formula; space group; theory; remark; result
W3Au on amorphous Al2O3; -; DFT (r2SCAN); "a learned potential made the glass; this method failed a lab check: effective work function on HfO₂"; effective work function 4.46 eV
wolframite-type zinc tungstate (010) on a trigonal silica (01-11) substrate; -; r2SCAN+rVV10; -; "work of separation 0.640 J/m²; shortest distance across 1.66 Å; interface dipole -0.795 eV"
rhombohedral cadmium cyanamide (11-20)/monoclinic xenon tetrafluoride (10-2); -; r2SCAN+rVV10 with HSE06 band edges; -; "valence offset (film less substrate) 2.50 eV; conduction offset (film less substrate) 1.45 eV"
Ti5Te4; I4/m, No. 87; r2SCAN+rVV10; -; "shear modulus 30 GPa; Young's modulus 70 GPa"
face-centered cubic gold (100) on a sulvanite-type copper tantalum telluride (110) substrate, lattice match 4; -; r2SCAN+rVV10; this method failed a lab check: work of separation; work of separation 0.946 J/m²
Fm-3m SnTe(110) on F-43m GaN(110); -; r2SCAN+rVV10 with HSE06 band edges; -; "valence offset (film less substrate) 2.05 eV; conduction offset (film less substrate) -0.698 eV"
orthorhombic IrGe (001)/trigonal lanthanum oxide (01-11) interface; -; r2SCAN+rVV10 with HSE06 band edges; this method failed a lab check: a barrier's change between two metals on one substrate; "electron barrier 2.15 eV; hole barrier 3.13 eV"
platinum containing dissolved gallium at 600 kelvin; -; DFT (r2SCAN); -; "free energy of segregation to grain boundaries -0.120 eV; segregation energy at the deepest site -0.536 eV; volume added per dissolved atom -1.34 Å³"